{"formula": "NiAgCu3", "sg": "R3m", "xc": "DFT-r2SCAN", "formation enthalpy [eV per atom]": 0.14}
{"formula": "MnNi5", "sg": "Cmmm", "case": "(010) surface, 5.2 Å film", "xc": "HSEsol", "remark": "doubtful: it includes the strain energy of another functional's geometry", "surface energy per unit area [J m⁻²]": 2.32}
{"formula": "rhombohedral Ca2LaNbO6", "sg": "R3", "case": "P substitutional on O (next to 2 Ca, 1 La and 1 Nb), 1 in every 18 substituted", "xc": "DFT-r2SCAN", "total spin magnetic moment of the cell [μB]": 1, "maximum local spin moment [μB]": 0.550}
{"formula": "tetragonal Fe5GaV4(110)", "sg": "P4/mmm", "case": "8.0 Å slab", "xc": "DFT-r2SCAN", "remark": "doubtful", "calculated bandgap energy [eV]": 0.00}
{"formula": "trigonal NbSe7TeW3", "sg": "P3m1", "case": "Sb substitutional on W (site 1 of 3), 1 in every 9 substituted", "xc": "GFN1-xTB (tight binding)", "DOS within ~0.4 eV of EF [states/eV per atom]": 0.435}
{"formula": "tetragonal Al2AsGaSb2", "sg": "I-4m2", "xc": "DFT-HSE06", "calculated maximum gap around the Fermi energy [eV]": 1.074, "calculated HOMO-LUMO gap [eV]": 1.074}
{"formula": "monoclinic AuZn5(100)", "sg": "P21/m", "case": "7.7 Å slab", "xc": "r2SCAN+SOC", "remark": "doubtful: it includes the strain energy of another functional's geometry", "surface energy per unit area [J m⁻²]": 1.13}
{"formula": "monoclinic AsPtSb(001)", "sg": "P21/c", "case": "6.3 Å slab", "xc": "TM", "DOS within ~0.2 eV of EF [states/eV per atom]": 0.428}
{"formula": "cubic AuInNi4", "sg": "F-43m", "case": "Zn substitutional on Au, 1 in every 4 substituted", "xc": "DFT-r2SCAN", "remark": "not the ground state; doubtful", "DOS within ~0.4 eV of EF [states/eV per atom]": 0.990}
{"formula": "orthorhombic Au3Pd4(010)", "sg": "Immm", "case": "9.9 Å slab", "xc": "DFT-HSE06", "remark": "doubtful: it includes the strain energy of another functional's geometry", "surface energy per unit area [J m⁻²]": 1.35}
{"formula": "monoclinic Sb3W2", "sg": "C2/m", "xc": "PET-MAD-S 1.6 (machine-learned potential)", "bulk modulus [GPa]": 100}
{"formula": "monoclinic AgAs3Ge2(010)", "sg": "Cc", "case": "12.2 Å slab", "xc": "vdW-DF-cx", "valence band maximum below the vacuum level [eV]": 4.73}